First-principles data

RPBE gives the (210) face of YZn11 [I4_1/amd] (remark: relaxed again to a volume 9% larger than its try's) an O adsorption energy (RPBE) of -0.74 eV, a RPBE adsorption energy of CO of -0.68 eV and an E_ads(O) − E_ads(CO) (RPBE) of -0.07 eV.

RPBE gives the (0001) face of mu-Nb6Ni7 an O adsorption energy (RPBE) of -1.69 eV, a RPBE adsorption energy of CO of -2.00 eV and an E_ads(O) − E_ads(CO) (RPBE) of 0.32 eV.

RPBE gives the (0001) surface of Ta5Ga2C3 [R-3m] (slab: large) an O adsorption energy (RPBE) of -2.263 eV.

RPBE gives the (10-11) face of Rh4Sb3Te5 [R3] an O adsorption energy (RPBE) of 1.46 eV.

RPBE predicts that the (111) surface of La2Rh4Sb3 [Cmce] has an O adsorption energy (RPBE) of -1.46 eV, a N adsorption energy (RPBE) of 0.28 eV and a ΔE_N* − ΔE_O* (RPBE) of 1.742 eV.

RPBE predicts that the (001) face of stannite Cu2CdSiTe4 (slab: large) has an O adsorption energy (RPBE) of 0.661 eV, a RPBE adsorption energy of OOH of 4.31 eV and an E_ads(O) − E_ads(OOH) (RPBE) of -3.65 eV.

RPBE gives the (111) face of NbWB2 [Amm2] an O adsorption energy (RPBE) of -1.07 eV.

RPBE predicts that Pd4Se [P-421c] has an O adsorption energy (RPBE) of 1.48 eV, a C adsorption energy (RPBE) of 2.31 eV and a ΔE_C* − ΔE_O* (RPBE) of 0.832 eV.